Computed values

Calculations on monoclinic NbWS2Se2 in Pm with SCAN yield a density of states within about 0.4 eV of the Fermi level of 0.433 states/eV per atom.
Calculations on rhombohedral Zr3MoC4 in R-3m with r2SCAN yield a density of states within about 0.4 eV of the Fermi level of 0.238 states/eV per atom.
Calculations on tetragonal BaTi2As2O in P4/mmm with PBE yield a density of states within about 0.4 eV of the Fermi level of 0.599 states/eV per atom.
Calculations on I substituting for Se in Se in Pbam (6.25% I) with PBEsol+SOC yield a density of states within about 0.4 eV of the Fermi level of 0.484 states/eV per atom.
Calculations on the point defect Li(Mg) (next to 4 In and 8 Mg) in tetragonal Mg6AgIn in P4/mmm (1 in every 24 substituted) with PBE yield a density of states within about 0.4 eV of the Fermi level of 0.402 states/eV per atom.
With r2SCAN, we obtain for monoclinic Al3V3C4O4 in Pm a density of states within about 0.4 eV of the Fermi level of 0.193 states/eV per atom, a spin polarisation near the Fermi level of 65.31 % and a largest spin moment on one atom of 1.118 μB.
With r2SCAN, we obtain for the point defect C(N) in rhombohedral La2NP in R-3m (biaxial ε∥ = +1% in (0001) ({111} in cubic indices), 1/7 substitution) (remark: doubtful) a density of states within about 0.4 eV of the Fermi level of 0.228 states/eV per atom.
Calculations on the point defect V(Na)[0] in orthorhombic NaAlSi in Cmme ((110)-oriented, in-plane biaxial strain of -1%, supercell size 24 atoms) with revTPSS yield a density of states within about 0.4 eV of the Fermi level of 0.183 states/eV per atom.